crystal  system  theory  remark  binding-energy separation between the Si 2p core level and the VBM of Si (calibrated with one measured line) [eV]
SiO<sub>2</sub>-covered Si(001)  mean line of the regular Si atoms inside the Si in a stack  PBEsol ΔSCF on HSE06 geometries  one small model of the interface  99.62